When Pd3Sc2S6 (space group P63/mmc) is calculated with HSE06 with spin-orbit coupling, the calculated bandgap energy is 1.51 eV.
We ran r²SCAN on Zr2(CN2)N2 (space group P63/mmc, no. 194) and found that its shear modulus μ is 33 GPa and its Young's modulus of elasticity is 92 GPa.
When ScKr2F7 (space group P4mm, no. 99) is calculated with r²SCAN, the bulk modulus B is 30 GPa.
When YAu3S3 (space group Pccm, no. 49) is calculated with r²SCAN+rVV10, the mass per unit volume is 7.01 g/cm³, the decomposition energy ΔEd (compound minus competing phases) is 109 meV/atom and the energy of cohesion is 4.37 eV per atom.